DFT results

When TiNbRu2 (P4/mmm) is calculated with r²SCAN, the free-carrier plasma energy without interband screening is 4.64 eV, the lowest unscreened intraband plasma energy over electric-field directions is 3.91 eV, the energy of the lowest-lying plasmon is 10.65 eV, the fraction of incident sunlight absorbed by an opaque specimen is 40 %, the VLT (10 nm film) is 12 % and the width of the hyperbolic region is 0.00 eV.

We ran r2SCAN+rVV10 shifted to the HSE06 gap on B1 Cs1 Na2 Se3 (Pmmn) and found that its index of refraction for a-polarized light (589 nm) is 2.18, its index of refraction for b-polarized light (589 nm) is 1.90 and its refractive index nc at 589 nm is 2.19.

When Ag6 In1 Sr2 (P-3m1) is calculated with r²SCAN, the bulk modulus B is 58 GPa.

We ran r²SCAN on InAl2CrSe6 (C2/c) and found that its single-crystal elastic constant C44 is 37.8 GPa, its single-crystal elastic constant C55 is 32.7 GPa, its single-crystal elastic constant C66 is 27.5 GPa, its single-crystal elastic constant C15 is 3.8 GPa, its single-crystal elastic constant C25 is 7.6 GPa and its single-crystal elastic constant C35 is -8.3 GPa.

When Cu3 Rh4 Sb1 (I4/mmm) is calculated with r²SCAN, the mean Rh Bader volume is 15.6 Å3, the mean Cu Bader volume is 10.7 Å3 and the mean Sb Bader volume is 14.8 Å3.

We ran r²SCAN on MgNi2RuC (P4/mmm) and found that its mean Bader effective charge QB of Mg is 1.60 e, its mean Bader effective charge QB of Ni is -0.05 e, its mean Bader effective charge QB of Ru is -0.42 e and its mean Bader effective charge QB of C is -1.08 e.

We ran r2SCAN+rVV10 on Cl12 Rb4 Rh1 Sb1 (P4/mmm) and found that its mean Rb Bader volume is 26.7 Å3, its mean Rh Bader volume is 13.2 Å3, its mean Sb Bader volume is 12.2 Å3 and its mean Cl Bader volume is 29.4 Å3.

When LaCu2Sb2O4S2 (I4/mmm) is calculated with r2SCAN+rVV10, the D(EF) is 0.26 per eV per atom.

We ran HSE06 on C14H10Br2HgN4S2 (C2/c) and found that its calculated smallest valence-to-conduction band separation at the same k-point is 3.85 eV, its calculated energy gap including spin-orbit interaction is 3.77 eV and its calculated lowest direct energy gap with spin–orbit effects is 3.84 eV.

We ran r2SCAN+rVV10 on Cu1 Sr1 Te3 Y1 (P21/m) and found that its mh* along b is 0.27 m_e, its effective mass of holes in a direction inclined at 9° to [101] is 2.7 m_e and its effective mass of holes in a direction inclined at 6° to [10−1] is 21 m_e.

When C16H19NO2 (P21) is calculated with HSE06, the calculated energy gap is 4.92 eV.

When F5 I1 Tl2 (P-1) is calculated with r2SCAN+rVV10 shifted to the HSE06 gap, the direct optical absorption onset E_onset at 1 μm⁻¹ is 3.65 eV, the calculated onset energy in excess of the band gap Eg is 0.31 eV, the direct optical absorption onset E_onset at 10 μm⁻¹ is 3.93 eV, the α_dir(589 nm) is 0.00 per μm and the ideal solar cell efficiency η (thickness L = 0.5 μm, direct absorption) is 0.6 %.

We ran r²SCAN on RbH2PO3 (rubidium dihydrogen phosphite) (P21/c) and found that its mean Rb Bader volume is 26.6 Å3, its mean H Bader volume is 6.2 Å3, its mean P Bader volume is 3.8 Å3 and its mean O Bader volume is 19.0 Å3.

When In12 La4 Rh1 (Im-3m) is calculated with r²SCAN, the L* (CIELAB colour) is 84, the a* value is -1, the b* coordinate in CIELAB colour space is 3 and the colour coordinate C* (CIELAB) is 3.

We ran r2SCAN+rVV10 on Y2RhTe (R3m) and found that its real part ε1 of the complex permittivity for 633 nm light is 6.1 and its imaginary part of the dielectric constant at a wavelength of 633 nm is 10.

We ran r²SCAN on La1 Rh4 Y3 (R-3m) and found that its principal component of the electric field gradient at the lanthanum site is 0.40 ×10²¹ V/m², its ηQ(La) is 0.00, its La quadrupolar coupling constant CQ (absolute value) is 2.00 MHz and its highest NQR transition frequency for La is 0.428 MHz.

When V6CrSi (Pm-3) is calculated with r²SCAN, the V–V nearest-neighbor distance is 2.32 Å, the shortest V–Cr bond length is 2.62 Å and the shortest V–Si bond length is 2.63 Å.

We ran r2SCAN + spin-orbit coupling on In1 P1 S4 (P21/c) and found that its spin splitting of the valence band is 0.00 meV, its spin-splitting parameter α of the valence band is 0.00 eV Å, its energy separation of the spin-split conduction bands is 0.00 meV and its spin-splitting coefficient αCB is 0.00 eV Å.

When Ag3 Ba1 F12 Na4 (Im-3) is calculated with r²SCAN, the E(VB) − E(VB−1) in the spin channel of the valence-band maximum is 0.00 eV and the energy separation between the spin-up and spin-down valence-band maxima is 0.84 eV.

We ran r²SCAN on Ca2 Fe1 Si2 (C2/m) and found that its mean Bader effective charge QB of Ca is 1.34 e, its mean Bader effective charge QB of Fe is -0.12 e and its mean Bader effective charge QB of Si is -1.27 e.

When Al16 Zn13 (I-43m) is calculated with r²SCAN, the reflectivity for light of wavelength 450 nm is 90 %, the reflectivity for light of wavelength 550 nm is 90 %, the reflectivity for light of wavelength 633 nm is 89 % and the reflectivity for light of wavelength 650 nm is 89 %.

When Rh1 Sc3 Te2 Zr3 (P-62m) is calculated with r²SCAN, the D(EF) is 0.83 per eV per atom.

We ran r²SCAN on BaGaSn (P-6m2) and found that its ρ × λ (worst axis) is 49.2 ×10⁻¹⁶ Ω m².

We ran r²SCAN on C2 O6 Pr1 Rb1 (C2/c) and found that its shortest C–O bond length is 1.27 Å, its shortest Pr–O bond length is 2.41 Å and its shortest Rb–O bond length is 2.90 Å.